DFT results

Within HSE06-D3(BJ)//r2SCAN+rVV10, the etch step (*O)2SiF2 + H2O(g) + H2O(g) → (*O)SiF2(OH) + *OH + H2O(g) (H2O breaking the Si-O back bond, with a second H2O as the proton's relay) on OH-terminated α-quartz SiO2(0001) (geminal silanols, 9.7 OH/nm²) (1.44 nm² cell) (remark: not checked against measurements; a better way to the gas may need less) is found to have an E_des of the gaseous product of 0.58 eV.